According to CHGNet 0.3.0 (machine-learned potential), ordered Sc0.75In0.25N (space group R-3m) ([1-100] axis strained uniaxially by -1.5%) has a cell volume per atom of 11.8 Å³ per atom.
According to rev-vdW-DF2, PtSSe (space group P63mc) (at 1 GPa) has a cell volume per atom of 19.0 Å³ per atom.
According to PBE, ordered W0.5Mo0.5C (space group Pmm2) ([010] axis strained uniaxially by -1.6%) has a cell volume per atom of 10.3 Å³ per atom.
According to optB88-vdW, HfZrTiTe6 (space group P3m1) ((0001)-plane biaxial strain: -1.5%) has a cell volume per atom of 30.0 Å³ per atom.
At the PBEsol level, MoNbN2 (space group I4_1/amd) shows a cell volume per atom of 10.2 Å³ per atom.
At the SevenNet-l3i5 (machine-learned potential) level, PZT 50/50 (space group P4/mmm) (under 12 GPa) shows a cell volume per atom of 12.9 Å³ per atom.
At the PBE+U level, HoInV2O8 (space group P4/nnc) shows a cell volume per atom of 11.6 Å³ per atom.
According to PBEsol, InAl2As2Sb (space group Cm) has a cell volume per atom of 27.2 Å³ per atom.
At the Stillinger-Weber (force field) level, ordered HgTe0.25Se0.75 (space group P-43m) ((001)-plane biaxial strain: +3%) shows a cell volume per atom of 30.1 Å³ per atom.
At the PBE level, In4P2BiSb (space group Cm) shows a cell volume per atom of 32.1 Å³ per atom.
At the PBEsol level, In3GaAl2N6 (space group P3m1) (+0.5% biaxial strain in the (10-10) plane) shows a cell volume per atom of 13.2 Å³ per atom.
At the PBE level, GaCu2InO4 (space group P-3m1) shows a cell volume per atom of 12.8 Å³ per atom.
At the AM05 level, HfZr3O8 (space group Pm-3m) shows a cell volume per atom of 10.8 Å³ per atom.
At the EAM (force field) level, Co3Pd5Ni2 (space group P3m1) ([11-20] axis strained uniaxially by -1.5%) shows a cell volume per atom of 13.1 Å³ per atom.
According to r2SCAN, CoNi2B3 (space group C2/m) (under 1.5 GPa) has a cell volume per atom of 7.8 Å³ per atom.
According to PBE, BaPt5 (space group P6/mmm) ((0001)-plane biaxial strain: +1.5%) has a cell volume per atom of 20.1 Å³ per atom.